crystal  space group  system  theory  result
P$_4$O$_7$Se  P-1  -  G₀W₀@r2SCAN (with r2SCAN's spin-orbit coupling added)  computed least direct gap by G0W0 with spin-orbit coupling 6.32 eV; computed excess of the least direct gap over the band gap by G0W0 with spin-orbit coupling 0.12 eV
AgAlGeTe$_4$  I-4  -  HSE06  computed band gap 1.23 eV
Li$_3$V$_5$O$_{10}$  P1  -  r2SCAN+U  density 4.04 g/cm³; energy above competing phases 71 meV/atom
SrHgSn  P6$_3$mc  -  r2SCAN+rVV10  density 7.88 g/cm³; energy above competing phases -40 meV/atom; cohesive energy 2.70 eV/atom; states at Fermi level 0.08 per eV per atom
Ba2CeMnO5  Imma  -  r2SCAN+U  volume 17.3 Å³/atom
MgNi4O5(O2)2  P2/c  -  r2SCAN+DMFT at 600 K  share of one kind of magnetic ion in the states at the poorer edge of the gap by DMFT 4 %
Mn5SiB2  I4/mcm  (110) surface  r2SCAN  surface energy 2.42 J/m2
Ga$_2$Se$_5$  C2  -  r2SCAN  net magnetic moment 0.00 μB/atom
CaNi$_4$O$_6$  Cmcm  -  r2SCAN  formation energy -1.48 eV/atom
gamma-Ti$_3$O$_5$(31-4) surface  -  -  r2SCAN  work function 4.12 eV
Nb$_4$CoSi  P4/mcc  -  r2SCAN  bulk modulus 200 GPa
SrRhZn$_3$(201) surface  P4/nmm  -  r2SCAN  surface energy 0.94 J/m2
AgAl$_3$As$_2$Se$_2$  P-4m2  -  r2SCAN  shear modulus 27 GPa; Young's modulus 72 GPa
CrGe  P2$_1$3  -  r2SCAN  shear modulus 71 GPa; Young's modulus 161 GPa
Mg$_3$Ga$_2$Se$_6$  R3  -  r2SCAN  computed band gap 1.83 eV
NH$_3$  P2$_1$3  -  diffusion Monte Carlo on cohesion (with LDA's fixed nodes)  cohesive energy by diffusion Monte Carlo 3.34 eV per atom